Simulation summary

NbSn2S6, sheet
functional: SOGGA
workfunction: 6.0 eV

InAuZrTe3, (010) film, about 8 Å thick (on the ordered crystal's own axes), with Ag for the outermost In
functional: MS1
workfunction: 4.2 eV

hafnium palladium silicide HfPdSi (#11), (010) surface, d_slab = 7.8 Å
functional: rev-vdW-DF2
workfunction: 4.6 eV

ScZr4N5, (110) film, about 10 Å thick ({210} on the underlying cubic axes), with O for the outermost N
functional: HSE06
workfunction: 2.6 eV

HfTe2Cl2 (C2/m), (110) surface, 10.7 Å film
functional: MS-PBEl
workfunction: 5.0 eV

Ti-Mo compound TiMo₄ (#166), (0001) surface, d_slab = 4.5 Å
functional: GGA-PBEsol
workfunction: 3.8 eV

Ag4Cu (P4/nmm), (100) surface, 4.3 Å film
functional: GGA-PBEsol
remark: doubtful: the cell's symmetry or starting geometry may have kept it from a lower structure
workfunction: 4.4 eV

Hf2ZrC3 (I4/mmm), (110) surface, 6.9 Å film
functional: GGA-PBEsol
workfunction: 4.0 eV

scandium indium nitride Sc₆In₂N (#225), (111) surface, d_slab = 20.6 Å
functional: GGA-PBEsol
workfunction: 3.9 eV

Fe₂SrNAs(100) surface (#63), d_slab = 3.9 Å
functional: HSE06
workfunction: 3.1 eV

BaIr2As2 (I4/mmm), (100) surface, 4.0 Å film
functional: MS-PBEl
workfunction: 4.3 eV

magnesium lanthanum germanide Mg₃La₄Ge (#123), (110) surface, d_slab = 11.1 Å
functional: r²SCAN+SOC
workfunction: 3.2 eV

magnesium boride MgB (#166), (112̄0) surface, d_slab = 9.4 Å
functional: r²SCAN
workfunction: 4.0 eV

η-AuSn4 (Ccce), (010) surface, 5.9 Å film
functional: GGA-PBEsol
workfunction: 3.8 eV

Rh-Pt-Pd compound RhPt₈Pd₂ (#12), (001) surface, d_slab = 5.9 Å
functional: HSE06
workfunction: 5.2 eV

TiVGe (P4/nmm), (100) surface, 10.6 Å film
functional: r²SCAN
workfunction: 4.1 eV

Fe-Ir compound FeIr₂ (#12), (001) surface, d_slab = 12.1 Å
functional: HSE12s
remark: not the ground state; doubtful
workfunction: 5.0 eV

Zr₂Mn₂CGe₂(100) surface (#139), d_slab = 7.6 Å
functional: r²SCAN
workfunction: 4.0 eV

molybdenum vanadium sulfide MoVS₄, 2D sheet
functional: HSE06
workfunction: 6.1 eV

gold silicide Au₄Si (#20), (110) surface, d_slab = 14.0 Å
functional: GGA-PBEsol
workfunction: 5.1 eV

Ti-Mn-Co compound Ti₄MnCo₅ (#123), (110) surface, d_slab = 6.2 Å
functional: GGA-PBEsol
workfunction: 4.4 eV

SrYZn2Ga2 (P-3m1), (11-20) surface, 6.7 Å film
functional: GGA-PBEsol
workfunction: 3.9 eV

Sc-Zr-In compound Sc₂ZrIn (#139), (100) surface, d_slab = 10.9 Å
functional: LDA
workfunction: 3.7 eV

Ta-Rh compound TaRh (#123), (101) surface, d_slab = 13.7 Å
functional: r²SCAN
workfunction: 4.4 eV

Ta-Mo compound Ta₇Mo (#166), (112̄0) surface, d_slab = 6.9 Å
functional: HSE06
workfunction: 4.9 eV

Zn-Al compound Zn₇Al (#139), (100) surface, d_slab = 7.7 Å
functional: HSE06
workfunction: 4.3 eV

Pt-Ni-Cu compound PtNiCu₃ (#44), (010) surface, d_slab = 7.0 Å
functional: r²SCAN+rVV10
workfunction: 4.9 eV

V-Mn-Al compound VMnAl₂, (110) slab, t ≈ 12 Å, outermost Al atoms replaced with Si
functional: r²SCAN
remark: doubtful
workfunction: 4.3 eV

Sr-Ca-Au compound SrCa₄Au₂, (001) slab, thickness ≈ 8 Å, indices referred to the ordered cell, Ba substituted for the outermost Ca
functional: HSE06
remark: doubtful: this k-mesh is coarse for a metal
workfunction: 2.2 eV

Nb-W-Mo compound Nb₂WMo, (110) slab, t ≈ 9 Å, outermost Mo atoms replaced with Ta
functional: MS0
workfunction: 4.6 eV

Zn2InAl2, (100) film, about 10 Å thick (on the ordered crystal's own axes), with Sn for the outermost In
functional: HSE06
workfunction: 4.4 eV

hafnium ruthenium silicide HfRuSi (#62), (010) surface, d_slab = 8.1 Å
functional: vdW-DF-cx
workfunction: 4.6 eV